Within r2SCAN with HSE06 band edges, interstitial Ru in ZrO2 (P42/nmc) (remark: a lower state may be missing; such peaks were too low in GaN) is found to have an emission maximum assuming radiative electron capture by a center of charge +3 of 2.54 eV.
Zirconium-site gold (Au_{Zr}) in HfZrO₄ (HZO) (#2) (atomically ordered alloy) was studied in r2SCAN with HSE06 band edges (remark: such peaks were too low in GaN), where its photoluminescence peak energy for radiative recombination of a valence-band hole with the defect in charge state -2 equals 2.21 eV.
Carbon-site phosphorus (P_{C}) in Si₂CN₄ (silicon carbodiimide nitride) (#41) was studied in r2SCAN with HSE06 band edges + a polaron self-interaction correction (remark: such peaks were too low in GaN; this method missed its lab check on levels), where its emission maximum assuming radiative electron capture by a center of charge 0 equals 2.05 eV.
Within r2SCAN with HSE06 band edges, barium-site tungsten (W_{Ba}) in tetragonal perovskite BTO (remark: the perfect host is probably unstable at 0 K; a charge may not be stable; such peaks were too low in GaN) is found to have a photoluminescence peak energy for radiative recombination of a valence-band hole with the defect in charge state +3 of 1.50 eV.
As on F's site in rutile MgF2 (P42/mnm) was studied in r2SCAN with HSE06 band edges (remark: an unsure finite-size correction; such peaks were too low in GaN), where its emission maximum assuming radiative electron capture by a center of charge +2 equals 2.04 eV.
A platinum interstitial (Ptᵢ) in 3C-silicon carbide (#216) was studied in r2SCAN with HSE06 band edges (remark: a lower state may be missing; such peaks were too low in GaN), where its emission maximum assuming radiative electron capture by a center of charge +2 equals 0.76 eV.
Within r2SCAN+rVV10 with HSE06 band edges, selenium-site carbon (C_{Se}) in monoclinic arsenic selenide (#14) (site 4e (2 × As, mean bond length 2.41 Å)) (remark: a lower state may be missing; such peaks were too low in GaN) is found to have a photoluminescence peak energy for radiative recombination of a valence-band hole with the defect in charge state -2 of 1.01 eV.
Tin-site lithium (Li_{Sn}) in rutile stannic oxide (#136) was studied in r2SCAN with HSE06 band edges (remark: such peaks were too low in GaN), where its photoluminescence peak energy for radiative recombination of a valence-band hole with the defect in charge state -2 equals 1.21 eV.
Within r2SCAN+rVV10 with HSE06 band edges, tungsten-site indium (In_{W}) in 2H-tungsten diselenide (remark: such peaks were too low in GaN; this method missed its lab check on levels) is found to have an emission maximum assuming radiative electron capture by a center of charge 0 of 0.79 eV.
Within r2SCAN with HSE06 band edges, hafnium-site phosphorus (P_{Hf}) in o-hafnia (#29) (remark: such peaks were too low in GaN; this method missed its lab check on levels) is found to have an emission maximum assuming radiative electron capture by a center of charge 0 of 1.69 eV.
Within r2SCAN with HSE06 band edges, interstitial Si in wurtzite AlN (P63mc) (remark: a lower state may be missing; the guest may have taken a host atom's site; an unsure finite-size correction; such peaks were too low in GaN) is found to have an emission maximum assuming radiative electron capture by a center of charge +4 of 1.46 eV.
Within r2SCAN+rVV10 with HSE06 band edges, a carbon interstitial (Cᵢ) in cadmoselite (cadmium selenide) (remark: a lower state may be missing; such peaks were too low in GaN) is found to have a photoluminescence peak energy for radiative recombination of a valence-band hole with the defect in charge state 0 of 0.60 eV.
Within r2SCAN with HSE06 band edges, Sn on Te's site in α-TeO2 (P41212) (remark: a charge may not be stable; such peaks were too low in GaN) is found to have a photoluminescence peak energy for radiative recombination of a valence-band hole with the defect in charge state -1 of 1.27 eV.
Within r2SCAN with HSE06 band edges, cadmium-site antimony (Sb_{Cd}) in hawleyite (cadmium sulphide) (remark: such peaks were too low in GaN) is found to have an emission maximum assuming radiative electron capture by a center of charge +2 of 1.11 eV.
A chromium interstitial (Crᵢ) in zinc-blende ZnSe was studied in r2SCAN with HSE06 band edges (remark: a lower state may be missing; such peaks were too low in GaN), where its emission maximum assuming radiative electron capture by a center of charge +2 equals 1.24 eV.
Li on Zn's site in ZnInGaO4 (R3m) was studied in r2SCAN with HSE06 band edges + a polaron self-interaction correction (remark: such peaks were too low in GaN; this method missed its lab check on levels), where its emission maximum assuming radiative electron capture by a center of charge 0 equals 1.36 eV.
A hydrogen interstitial (Hᵢ) in normal spinel magnesium aluminum oxide was studied in r2SCAN with HSE06 band edges (remark: a lower state may be missing; such peaks were too low in GaN), where its photoluminescence peak energy for radiative recombination of a valence-band hole with the defect in charge state -1 equals 3.21 eV.
Within r2SCAN with HSE06 band edges + a polaron self-interaction correction, Al on Ge's site in rutile GeO2 (P42/mnm) (remark: such peaks were too low in GaN; this method missed its lab check on levels) is found to have an emission maximum assuming radiative electron capture by a center of charge 0 of 2.04 eV.
Within r2SCAN+rVV10 with HSE06 band edges, an aluminum interstitial (Alᵢ) in GeAsSe (#52) (remark: a lower state may be missing; an unsure finite-size correction; such peaks were too low in GaN) is found to have a photoluminescence peak energy for radiative recombination of a valence-band hole with the defect in charge state +2 of 1.17 eV.
Zinc-site vanadium in B4 zinc(II) oxide was studied in r2SCAN with HSE06 band edges (remark: an unsure finite-size correction; such peaks were too low in GaN; this method missed its lab check on levels), where its emission maximum assuming radiative electron capture by a center of charge +3 equals 0.68 eV.
F on N's site in Si2ON2 (Cmc21) was studied in r2SCAN with HSE06 band edges (remark: such peaks were too low in GaN), where its emission maximum assuming radiative electron capture by a center of charge +2 equals 1.23 eV.
Within r2SCAN with HSE06 band edges, nitrogen-site silicon (Si_{N}) in yttrium aluminum nitride YAl₃N₄ (#8) (chemically ordered alloy, 2a site, 4 Al neighbors, mean bond length 2.02 Å) (remark: a lower state may be missing; such peaks were too low in GaN; this method missed its lab check on levels) is found to have a photoluminescence peak energy for radiative recombination of a valence-band hole with the defect in charge state -1 of 1.54 eV.
Within r2SCAN with HSE06 band edges, bismuth replacing aluminum in CuAu-ordered GaAlAs2 (ordered phase of the alloy) (remark: such peaks were too low in GaN) is found to have a photoluminescence peak energy for radiative recombination of a valence-band hole with the defect in charge state 0 of 0.82 eV.
Within r2SCAN with HSE06 band edges, yttrium-site carbon (C_{Y}) in cubic yttria (Wyckoff position 24d, coordinated by 6 O at an average distance of 2.28 Å) (remark: a charge may not be stable; such peaks were too low in GaN; this method missed its lab check on levels) is found to have a photoluminescence peak energy for radiative recombination of a valence-band hole with the defect in charge state -2 of 3.68 eV.
An iron interstitial (Feᵢ) in rock-salt magnesia was studied in r2SCAN with HSE06 band edges (remark: a lower state may be missing; such peaks were too low in GaN), where its photoluminescence peak energy for radiative recombination of a valence-band hole with the defect in charge state +1 equals 1.90 eV.